First-principles data

* H2S adsorbed on H-terminated Si(110), with one H on each top Si atom, molecular adsorbate, areal density 0.80 nm⁻²: CCSD(T)-corrected RPA+rSE//r2SCAN+rVV10 (remark: not checked against measurements) adsorption energy (negative if bound) -0.15 eV
* tBuCOOH adsorbed on Co(0001), with a full layer of H in fcc hollows, coverage 1.19 per nm², intact: r2SCAN+rVV10 (remark: not checked against measurements) adsorption energy (negative if bound) -0.50 eV